Compound	Case	Method	Remark	Result
reaction Ru(tmm)(CO)* → Ru(tmm)* + CO* on Ru(10-11)	tmm: trimethylenemethane	harmonic transition-state theory on RPBE//rev-vdW-DF2	-	log10 of the forward rate constant in s⁻¹ (200 °C) 11.8; log10 of the forward rate constant in s⁻¹ (300 °C) 12.0; log10 of the forward rate constant in s⁻¹ (400 °C) 12.2; log10 of the backward rate constant in s⁻¹ (300 °C, per site at unit coverages) 11.0
HCOOH* → CHOH* + O* on Mo(110) precovered with 6.2 O/nm²	surface cell area 1.12 nm²	harmonic transition-state theory on optB88-vdW//rev-vdW-DF2	the same calculation in rev-vdW-DF2 missed its lab check on clean surfaces' barriers; the layer rearranges into a higher form than its reference, and a lower one may exist; the barrier may be too high, as the path starts above the reactants' lowest state	log10 of the forward rate constant in s⁻¹ (200 °C) 9.7; log10 of the forward rate constant in s⁻¹ (300 °C) 10.3; log10 of the forward rate constant in s⁻¹ (400 °C) 10.8